Simulation summary

When Ge1 N4 Sn2 (P2₁/m) is calculated with HSE06+D3(BJ)-ATM (remark: doubtful: it includes the strain energy of another functional's geometry), the E_mix (ref. Ge₃N₄ and Sn₃N₄, both P63/m) is 37.52 meV per atom.